Formula  System  Functional  Remark  log10(k/s⁻¹) from the adsorbed state at 300 °C  log10(k/s⁻¹) from the adsorbed state at 400 °C
α-cristobalite SiO₂(101) slab with 4.9 single Si–OH groups per square nanometer of surface  reaction O-SiHCl(OH)* + H2O → O-SiH(OH)2* + HCl (co-reactant's ligand exchange; following O-H* + SiHCl3 → O-SiHCl2* + HCl and then O-SiHCl2* + H2O → O-SiHCl(OH)* + HCl; the grafted Si is bonded to one O of the surface), 1.63 nm² cell  transition-state theory on HSE06-D3(BJ)//r²SCAN+rVV10 with a CCSD(T) cluster correction  r2SCAN+rVV10 missed its lab check on barriers; a higher saddle may lie on the way; this method's largest rise lies between other states  2.0  3.5